Crystal, Symmetry, System, Theory, Electron affinity (EA) [eV]
InGaAl2N4, P3m1, "(11-20) facet, t_film = 4.9 Å", HSE06@PBE, 4.06
3C-SiC, F-43m, "(110) facet, 6.2 Å film with H-terminated surfaces", DFT-r2SCAN, 2.48